formula & symmetry & system & theory & remark & result \\
\hline
HfNb2WO10 & P4mm & - & PET-OMat-S (machine-learned potential) & - & atomic volume 14.9 Å³ per atom \\
SrBi2O4 & No. 12 & uniaxially strained by -1% along [001] & RS-DDH+SOC & - & theoretical E_gap 4.06 eV \\
IrRhZnGa & No. 216 & (110) in-plane biaxial strain of -3% & MACE-MPA-0 (machine-learned potential) & - & strain energy Es 30.79 meV/atom; mean in-plane normal stress in the tension-positive convention -12.90 GPa \\
HfZrSe2Te2 & No. 164 & (0001) in-plane biaxial strain of +1% & HSE06+D3(BJ) & - & theoretical E_gap 0.00 eV \\
Sr2AuAs & No. 160 & - & r²SCAN & - & minimum optical phonon frequency ω_min at the Γ point (imaginary modes negative) 52.26 1/cm; orientation-averaged phonon thermal conductivity at 300 K 0.898 W/m-K; phonon thermal conductivity κph in the plane normal to c at 300 K 0.982 W/m-K; c-axis lattice thermal conductivity at 300 K 0.730 W/m-K; average lattice thermal conductivity of the isotopically pure crystal at 300 K 0.898 W/m-K \\
CsRbI2 & No. 187 & - & HSE & - & theoretical E_gap 4.52 eV \\
AlB3N3P & No. 160 & - & LAK & doubtful: it includes the strain energy of another functional's geometry & ΔHf -0.67 eV atom⁻¹ \\
Na2CdPbS2Se2 & No. 42 & - & GGA-PBEsol & - & minimum optical phonon frequency ω_min at the Γ point (imaginary modes negative) 35.56 1/cm \\